PBE0-D3(BJ) predicts that gaseous SiPhCl3 has a dipole moment of 2.72 D, an orbital energy of the HOMO of -7.82 eV, a calculated energy difference between the LUMO and the HOMO of 6.51 eV, a ZPE of 254.9 kJ/mol, a standard entropy S° at 298 K of 428 J/(mol K) and a harmonic frequency of the strongest IR band of 600 cm-1.
CCSD(T)//ωB97X-D3(BJ) gives the gas-phase dissociative electron attachment e⁻ + InMe(SH) → In(SH) + CH3⁻ (remark: not checked against measurements) a thermochemical threshold at 0 K of 0.71 eV.